Crystal; Space group; Theory; Remark; Result
ilmenite-type calcium metaplumbate; -; r2SCAN; -; calculated minimum direct band gap 2.21 eV
V2Be; I4/mcm; r2SCAN; -; heat of formation -0.07 eV/atom
orthorhombic CaZrO3 (001)/orthorhombic perovskite KNbO3 (010) interface, coincidence cell 2; -; r2SCAN+rVV10; -; "W_sep 2.46 J/m^2; shortest film–substrate distance 2.05 Å; interface dipole -0.461 eV"
cubic LiZn (111)/cubic CdF2 (110) Schottky contact, coincidence cell 2; -; r2SCAN+rVV10 with HSE06 band edges; this method failed a lab check: a barrier's change between two metals on one substrate; "n-type barrier height 0.0501 eV; p-type barrier height 5.17 eV"
F-43m InP(111)B on R-3c Al2O3(0001); -; r2SCAN+rVV10; -; "W_sep 1.20 J/m^2; shortest film–substrate distance 2.10 Å; interface dipole -0.195 eV"
interface of ZnCdSe (Zn fraction 0.0625) with CdMgSe (Cd fraction 0.375) (substrate: Zn0.125Cd0.875Se(001)); -; HSE06 with spin–orbit coupling; -; "conduction band offset of Cd0.375Mg0.625Se with respect to Zn0.0625Cd0.9375Se 0.678 eV; valence band offset of Zn0.0625Cd0.9375Se with respect to Cd0.375Mg0.625Se 0.451 eV; calculated bandgap of Zn0.0625Cd0.9375Se 1.41 eV; calculated bandgap of Cd0.375Mg0.625Se 2.54 eV"
interface of Cd0.25Mg0.75S0.8125Se0.1875 with InAlP (In fraction 0.375) (substrate: GaAs0.8125P0.1875(110)); -; HSE06 with spin–orbit coupling; this method failed a lab check: barrier for electrons; conduction band offset of In0.375Al0.625P with respect to Cd0.25Mg0.75S0.8125Se0.1875 -0.0114 eV
α-CaF2 (111)/cubic Si (111) interface; -; r2SCAN+rVV10; -; shortest film–substrate distance 3.35 Å